First-principles data

ordered Ge0.25Si0.75 (Cmcm) was studied in GFN1-xTB (tight binding), where its volume equals 22.6 A^3/atom.

Within PBE0-1/3, Mg2SnPbS2Se2 (Cm) (+2% uniaxial deformation along [001], cell otherwise fixed) is found to have a calculated minimum direct energy gap of 2.954 eV.

Within r2SCAN-L, LaAl2Si2 (P-3m1) is found to have a volume of 21.5 A^3/atom.

Lu2Te3 (P2_1/m) was studied in DFT (PBEsol), where its formation enthalpy equals -1.26 eV/atom.

Zn3SSe2 (I-4m2) (+2.4% biaxial strain in the (001) plane) was studied in GW (G0W0 from r2SCAN), where its calculated minimum direct energy gap equals 2.644 eV.

Within DD-r2SCANH+SOC, LiSn2Br5 (P1) is found to have a calculated minimum direct energy gap of 3.069 eV.

Within MS0, ordered In0.2Al0.8P (R3m) is found to have an electron effective mass of 0.35 m_e.

AlSc2Hf (P4/mmm) was studied in HSE06 hybrid DFT, where its calculated VBM–CBM gap equals 0.00 eV.

In6AlAs7 (I-4m2) was studied in PET-MAD-S 1.6 (machine-learned potential) (remark: without LO-TO splitting), where its highest optical phonon frequency at Γ equals 350 cm^-1.

Within SCAN, Ca3AlGaAs4 (C2) (remark: doubtful: it includes the strain energy of another functional's geometry) is found to have a formation enthalpy of -1.03 eV/atom.

Within HSEsol, LaZrAs (P4/nmm) is found to have a bulk elastic modulus of 88 GPa.

Mg3Te2Cl2 (I2_13) was studied in PBE0-1/3+SOC, where its volume equals 25.1 A^3/atom.